First-principles data

[HSE06 on r²SCAN geometries] non-crystalline In–Ga–Zn oxide with [In]:[Ga]:[Zn] = 2:1:3, O atom (bonded to 1 In, 1 Ga and 2 Zn; 3.15 Å from the defect) at an O vacancy holding one H (charge -1; as H on metal; the missing O was bonded to 2 In and 1 Ga; nearest metals In at 1.9 Å, Ga at 1.9 Å, In at 2.4 Å, Zn at 2.6 Å and Zn at 3.3 Å) (remark: such values missed their lab check; a learned potential made the glass; it may ionize in a larger cell; metals trap two of the electrons, and in HSE06 such forms are almost never as stable as charge +1): ¹⁷O QCC (C_Q) = -3.06 MHz
[LAK on r²SCAN geometries] amorphous Ga-Zn oxide (Ga:Zn = 1:2), O atom (bonded to 2 Ga and 1 Zn; 3.48 Å from the defect) at interstitial H (charge +1; as a hydroxyl; nearest metals Zn at 2.4 Å, Zn at 2.5 Å, Zn at 2.6 Å, Zn at 3.2 Å and Zn at 3.2 Å) (remark: such values missed their lab check; a learned potential made the glass): ¹⁷O QCC (C_Q) = 4.94 MHz